BiAcK2Se4 (P2/m), barium on the actinium site (Ba(Ac)), substituted fraction x = 1/4
functional: r²SCAN
cell parameter a: 7.683 Å
cell length b: 4.451 Å
c-axis lattice parameter: 8.112 Å
doped-site bond distance d_avg, averaged over the 6 nearest neighbours: 3.215 Å
change in cell volume per atom: 0.728 %

ordered PbS0.5Te0.5 (P1)
functional: PBEsol
cell parameter a: 4.364 Å
cell length b: 7.565 Å
c-axis lattice parameter: 11.54 Å

Zn2TiO4 (P4322), As substituting for Zn (6-fold site), 1 in 8
functional: r²SCAN
cell parameter a: 6.043 Å
c-axis lattice parameter: 8.495 Å
doped-site bond distance d_avg, averaged over the 6 nearest neighbours: 2.171 Å
change in cell volume per atom: 2.808 %

Ir3TbB2 (P6/mmm)
functional: PBEsol
cell parameter a: 5.418 Å
c-axis lattice parameter: 3.107 Å

ScMg4Se5 (I4/mmm)
functional: r²SCAN
cell parameter a: 3.857 Å
c-axis lattice parameter: 27.64 Å

tetradymite (Bi2Te2S) (R-3m), Si substituting for S, 25% Si
functional: r²SCAN+D3(BJ)
cell parameter a: 4.244 Å
c-axis lattice parameter: 29.78 Å
doped-site bond distance d_avg, averaged over the 6 nearest neighbours: 2.946 Å
change in cell volume per atom: -2.656 %

Ca6AgGa5 (Cmmm)
functional: PBEsol
cell parameter a: 5.105 Å
cell length b: 15.33 Å
c-axis lattice parameter: 7.256 Å
density ρ: 4.076 g/cm³
average nearest-neighbour interatomic distance: 3.123 Å
minimum nearest-neighbour distance: 3.117 Å

MnS (I-4m2), iron on the manganese site (Fe(Mn)), substituted fraction x = 1/16
functional: r²SCAN
cell parameter a: 3.941 Å
c-axis lattice parameter: 5.444 Å
doped-site bond distance d_avg, averaged over the 4 nearest neighbours: 2.338 Å
change in cell volume per atom: -0.693 %

SnZrS4 (P2_1)
functional: r²SCAN
cell parameter a: 6.356 Å
cell length b: 6.098 Å
c-axis lattice parameter: 6.871 Å
density ρ: 4.258 g/cm³
average nearest-neighbour interatomic distance: 2.507 Å
conventional unit-cell parameter β: 97.85 degrees

SnFeAg2Se4 (Pmn2_1), antimony on the tin site (Sb(Sn)), substituted fraction x = 1/4
functional: r²SCAN
cell parameter a: 8.253 Å
cell length b: 7.379 Å
c-axis lattice parameter: 6.948 Å
doped-site bond distance d_avg, averaged over the 4 nearest neighbours: 2.692 Å
change in cell volume per atom: 0.517 %

IrLa4Se2S (P2/m)
functional: r²SCAN
cell parameter a: 7.497 Å
cell length b: 4.187 Å
c-axis lattice parameter: 7.585 Å

Mn3VSe6 (R3), cobalt on the manganese site (Co(Mn)) (site 2 of 3), substituted fraction x = 1/9
functional: PBEsol
remark: not the ground state; doubtful
cell parameter a: 6.125 Å
c-axis lattice parameter: 16.35 Å
doped-site bond distance d_avg, averaged over the 6 nearest neighbours: 2.385 Å
change in cell volume per atom: -0.878 %

thortveitite-type In2Ge2O7, rhenium on the germanium site (Re(Ge)), substituted fraction x = 1/8
functional: r²SCAN
cell parameter a: 6.702 Å
cell length b: 8.905 Å
c-axis lattice parameter: 4.983 Å
change in cell volume per atom: 1.928 %

AuSO4 (I-4)
functional: r²SCAN
cell parameter a: 6.007 Å
c-axis lattice parameter: 4.415 Å
density ρ: 6.108 g/cm³
average nearest-neighbour interatomic distance: 1.597 Å
mean separation ⟨d⟩ between sulfur and its 4 closest neighbors: 1.483 Å

CoRh2Ti (C2/m)
functional: PBEsol
cell parameter a: 5.323 Å
cell length b: 5.326 Å
c-axis lattice parameter: 3.628 Å
density ρ: 10.09 g/cm³
average nearest-neighbour interatomic distance: 2.614 Å
mean separation ⟨d⟩ between cobalt and its 12 closest neighbors: 2.630 Å

Sn4Ge4BSi15 (Cm)
functional: r²SCAN
cell parameter a: 13.60 Å
cell length b: 7.841 Å
c-axis lattice parameter: 11.97 Å